Calculations on a recoiling O atom in InGaZnO4 (layered, Ga/Zn-ordered structure, axes b < a < c, bonded to 3 In and 1 Zn, 182-atom cell at 0 K, kicked along [-0.12 -1 0.98], 48° from pointing at a bonded neighbour, on a line that passes 0.6 Å from the Ga atom 4.5 Å ahead, one trajectory after a recoil of 15.7 eV) with r2SCAN molecular dynamics (remark: may be off, as a trajectory didn't conserve energy well) yield a time at which the potential energy reaches its maximum of 38.9 fs, a PKA displacement magnitude Δr at maximum E_pot of 3.09 angstrom, a shortest Ga-Ga interatomic distance in the supercell during the trajectory of 2.78 angstrom, a d_min(Ga–In) reached in the cell of 3.23 angstrom, a d_min(Ga–O) reached in the cell of 1.70 angstrom and a d_min(Ga–Zn) reached in the cell of 2.90 angstrom.